optB88-vdW run on NiAs-type aluminium arsenide (P6₃/mmc, No. 194), biaxial ε∥ = -2.4%, (0001) plane (remark: doubtful) finished: energy relative to the unstrained cell = 10.16 meV/atom
r²SCAN+rVV10 run on CaCd₂Zn₂Te₅ (R3m, No. 160), +1.5% strain along the [0001] axis, no transverse cell relaxation finished: energy relative to the unstrained cell = 1.813 meV/atom, uniaxial stress, positive in tension = 1.145 GPa
PET-OMAD-S (machine-learned potential) run on HgZn4SeTe4 (Cm), -0.75% biaxial strain in the (001) plane finished: energy relative to the unstrained cell = 0.549 meV/atom, mean in-plane stress, positive in tension = -0.440 GPa
r²SCAN+rVV10+SOC run on PbSnSSe (P2/m, No. 10), biaxial ε∥ = -1.6%, (010) plane finished: energy relative to the unstrained cell = 4.697 meV/atom, mean in-plane stress, positive in tension = -1.827 GPa
DFT (PBEsol) run on ordered Hg₀.₂₅Zn₀.₇₅S₀.₇₅Te₀.₂₅ (R3m, No. 160), +0.8% uniaxial strain parallel to [11̄00] finished: energy relative to the unstrained cell = 0.113 meV/atom, uniaxial stress, positive in tension = 0.330 GPa
DFT-LDA run on AlP (P42/mnm), +1.5% biaxial strain in the (100) plane finished: energy relative to the unstrained cell = 3.334 meV/atom, mean in-plane stress, positive in tension = 1.806 GPa
rVV10 run on ordered Ta₀.₅Nb₀.₅OBr₂I (Cm, No. 8), +0.8% uniaxial strain parallel to [001] finished: energy relative to the unstrained cell = 0.108 meV/atom, uniaxial stress, positive in tension = 0.163 GPa
PET-OMAD-S (machine-learned potential) run on alpha-quartz silicon dioxide (P3₂21, No. 154), biaxial ε∥ = +2%, (0001) plane finished: energy relative to the unstrained cell = 2.615 meV/atom, mean in-plane stress, positive in tension = 1.550 GPa